Relaxed structures from a DFT study of Si substituting for Ti at the coincidence interface of C54 TiSi2(001) with Ti-terminated TiN(111)

They can include metastable forms and reference structures, such as a clean host or a free molecule. Learned potentials proposed many of the starting structures, and made any amorphous part.

A slab (N57Si85Ti117, net moment 7.9 μB), relaxed in r2SCAN with the first 59 atoms held:
259
Lattice="11.873 4.1324 0 2.3153 12.3972 0 0 0 33.44" pbc="T T F"
N 5.993 2.881 12.629
N 10.833 10.036 12.637
N 9.554 12.662 12.638
N 11.152 15.067 12.637
N 1.489 0.721 12.671
N 3.136 3.07 12.661
N 10.489 5.062 12.72
N 7.623 5.269 12.656
N 4.684 5.479 12.679
N 1.853 5.725 12.714
N 12.097 7.457 12.729
N 9.222 7.666 12.7
N 6.315 7.886 12.724
N 3.45 8.088 12.681
N 7.937 10.29 12.687
N 5.061 10.464 12.736
N 2.166 10.709 12.698
N 12.441 12.46 12.67
N 6.671 12.865 12.661
Ti 6.109 4.567 13.722
Ti 10.93 11.698 13.731
Ti 4.564 2.109 13.843
Ti 7.717 6.919 13.849
Ti 9.324 9.356 13.83
Ti 5.141 12.143 13.834
Ti 1.655 2.391 13.873
Ti 8.968 4.285 13.901
Ti 3.227 4.673 13.916
Ti 4.81 7.104 13.888
Ti 1.941 7.447 13.91
Ti 12.232 9.164 13.885
Ti 3.497 9.743 13.884
Ti 8.077 11.992 13.892
Ti 2.341 12.381 13.874
Ti 12.467 14.15 13.855
Ti 9.672 14.332 13.866
Ti 10.572 6.721 13.986
Ti 6.492 9.552 13.988
Si 6.182 6.657 16.047
Si 10.833 9.557 16.049
Si 13.532 13.508 16.039
Si 8.488 13.602 16.032
Si 1.203 1.204 16.094
Si 3.486 2.709 16.054
Si 8.522 5.519 16.061
Si 8.543 10.79 16.062
Si 3.856 11.013 16.078
Si 10.798 15.091 16.07
Ti 6.071 3.892 16.218
Si 3.765 5.577 16.19
Si 1.316 6.602 16.196
Ti 10.915 12.4 16.217
Ti 1.279 3.96 16.28
Ti 10.782 3.991 16.3
Ti 3.899 8.213 16.301
Ti 8.494 8.15 16.286
Ti 6.212 12.269 16.264
Si 6.184 9.599 16.443
Si 10.831 6.714 16.457
Si 9.574 12.667 4.599
Ti 4.505 2.143 6.491
Ti 1.612 2.373 6.506
Ti 8.986 4.334 6.512
Ti 6.109 4.553 6.506
Ti 3.224 4.761 6.508
Ti 10.6 6.726 6.509
Ti 7.727 6.945 6.511
Ti 4.84 7.161 6.507
Ti 1.957 7.373 6.514
Ti 12.218 9.116 6.517
Ti 9.336 9.351 6.497
Ti 6.451 9.551 6.518
Ti 3.568 9.772 6.516
Ti 10.946 11.727 6.49
Ti 8.074 11.942 6.491
Ti 5.189 12.153 6.519
Ti 12.548 14.109 6.491
Ti 9.688 14.33 6.487
Ti 14.182 16.507 6.507
N 2.992 1.43 7.663
N 7.488 3.623 7.667
N 4.604 3.819 7.659
N 1.724 4.039 7.672
N 11.983 5.781 7.668
N 9.107 6 7.675
N 6.221 6.219 7.669
N 3.338 6.434 7.669
N 10.714 8.39 7.669
N 7.839 8.607 7.67
N 4.952 8.824 7.675
N 2.071 9.046 7.668
N 12.345 10.773 7.674
N 9.449 10.995 7.674
N 6.555 11.207 7.676
N 3.689 11.435 7.678
N 11.066 13.393 7.671
N 8.184 13.608 7.67
N 12.684 15.783 7.664
Ti 1.485 0.705 8.902
Ti 5.988 2.886 8.887
Ti 3.105 3.094 8.894
Ti 10.487 5.059 8.909
Ti 7.602 5.28 8.895
Ti 4.72 5.492 8.892
Ti 1.844 5.704 8.906
Ti 12.1 7.444 8.907
Ti 9.218 7.67 8.905
Ti 6.331 7.883 8.91
Ti 3.455 8.097 8.91
Ti 10.839 10.052 8.898
Ti 7.94 10.27 8.906
Ti 5.066 10.486 8.911
Ti 2.185 10.71 8.9
Ti 12.45 12.444 8.893
Ti 9.564 12.664 8.882
Ti 6.677 12.874 8.898
Ti 11.183 15.069 8.896
N 4.488 2.149 10.161
N 1.604 2.374 10.186
N 8.989 4.338 10.174
N 6.101 4.554 10.161
N 3.217 4.764 10.177
N 10.604 6.721 10.188
N 7.723 6.943 10.186
N 4.831 7.161 10.184
N 1.955 7.377 10.18
N 12.217 9.11 10.185
N 9.331 9.324 10.18
N 6.447 9.542 10.196
N 3.567 9.764 10.191
N 10.948 11.719 10.168
N 8.056 11.936 10.173
N 5.182 12.152 10.183
N 12.563 14.124 10.17
N 9.678 14.334 10.158
N 14.179 16.515 10.188
Ti 2.983 1.428 11.45
Ti 7.494 3.61 11.427
Ti 4.593 3.826 11.431
Ti 6.208 6.224 11.443
Ti 12.337 10.777 11.446
Ti 9.438 10.984 11.429
Ti 11.062 13.396 11.426
Ti 8.186 13.605 11.436
Ti 1.724 4.043 11.481
Ti 11.985 5.787 11.489
Ti 9.107 5.997 11.474
Ti 3.338 6.426 11.472
Ti 10.722 8.378 11.471
Ti 7.821 8.6 11.483
Ti 4.952 8.828 11.498
Ti 2.056 9.044 11.456
Ti 6.562 11.203 11.48
Ti 3.68 11.436 11.46
Ti 12.684 15.79 11.472
Ti 4.928 1.938 18.234
Ti 12.068 14.343 18.243
Si 7.367 3.336 18.297
Si 2.588 3.353 18.335
Si 4.875 4.683 18.304
Ti 7.311 6.071 18.32
Si 2.54 8.803 18.343
Ti 9.697 10.211 18.314
Si 2.577 11.588 18.33
Si 12.126 11.613 18.315
Si 9.621 12.948 18.293
Si 4.853 12.961 18.302
Si 9.636 4.71 18.393
Ti 2.562 6.08 18.389
Ti 12.087 6.052 18.424
Si 4.996 7.466 18.399
Si 9.684 7.471 18.428
Si 7.319 8.815 18.421
Si 12.013 8.816 18.393
Ti 4.903 10.232 18.407
Si 7.359 11.558 18.359
Si 4.997 3.315 20.43
Si 7.244 12.956 20.447
Si 0.155 0.518 20.517
Ti 2.58 1.939 20.473
Si 2.541 4.678 20.485
Si 7.287 4.654 20.473
Ti 4.936 6.053 20.477
Ti 9.692 6.066 20.528
Si 7.332 7.447 20.499
Si 2.577 7.48 20.504
Si 12.088 7.474 20.503
Si 4.898 8.812 20.504
Si 9.659 8.843 20.503
Ti 2.539 10.213 20.492
Ti 7.3 10.223 20.516
Ti 12.059 10.233 20.49
Si 4.956 11.634 20.507
Si 9.733 11.625 20.463
Si 11.997 12.968 20.474
Ti 9.666 14.332 20.453
Si 12.073 15.715 20.486
Si 1.358 2.608 22.589
Si 6.128 2.609 22.564
Ti 3.773 3.997 22.595
Ti 8.503 3.98 22.644
Si 1.401 5.38 22.584
Si 6.167 5.407 22.582
Si 3.723 6.748 22.587
Si 8.479 6.77 22.61
Ti 6.118 8.148 22.621
Ti 10.876 8.143 22.619
Si 3.75 9.54 22.602
Si 8.526 9.54 22.604
Si 6.06 10.897 22.636
Si 10.841 10.903 22.628
Ti 3.706 12.268 22.634
Ti 8.486 12.281 22.596
Ti 13.246 12.307 22.647
Si 6.132 13.653 22.612
Si 10.915 5.381 22.652
Si 10.909 13.685 22.651
Si 13.156 14.999 22.671
Si 1.383 1.282 24.73
Si 3.711 2.627 24.741
Ti 1.381 3.985 24.712
Ti 6.136 4.004 24.686
Si 3.811 5.39 24.739
Si 8.444 5.436 24.717
Si 1.441 6.71 24.706
Ti 3.747 8.139 24.704
Ti 8.501 8.171 24.73
Si 3.733 10.855 24.727
Si 8.493 10.884 24.719
Si 8.467 13.694 24.698
Ti 10.902 4.032 24.845
Si 6.069 6.753 24.755
Si 10.805 6.763 24.761
Si 6.169 9.527 24.765
Si 10.949 9.524 24.751
Ti 6.096 12.279 24.815
Ti 10.851 12.252 24.83
Si 13.15 13.675 24.974
Si 10.914 15.003 24.968
Si 9.438 4.854 26.81
Ti 9.785 10.274 26.839
Si 12.313 11.418 26.801
Si 2.771 11.484 26.843
Si 9.421 13.068 26.819
Ti 4.89 1.904 26.852
Si 2.552 3.346 26.899
Si 7.209 3.399 26.937
Si 4.958 4.618 26.857
Ti 2.633 6.031 26.9
Ti 11.972 6.019 26.856
Ti 7.252 6.119 26.909
Si 4.926 7.529 26.871
Si 9.678 7.551 26.916
Si 2.662 8.747 26.944
Si 12.089 8.733 26.911
Si 7.328 8.814 26.913
Ti 4.985 10.247 26.873
Si 7.465 11.457 26.862
Si 4.729 13.097 26.865
